Calculated properties

We ran rev-vdW-DF2 on solid Sc(C9H15O2)3 (C9H15O2 has SMILES CCCCC(C(C)=O)=C(C)[O-]) (molecular crystal, space group P-1, 2 formula units per primitive cell, hypothetical packing copied from the Co analogue) and found that its average Sc-O bond distance is 2.089 angstrom, its shortest intermolecular O···H distance is 2.38 angstrom, its shortest H···H contact between neighboring molecules is 2.15 angstrom, its shortest intermolecular C···H distance is 2.79 angstrom and its shortest intermolecular Sc···C distance is 4.38 angstrom.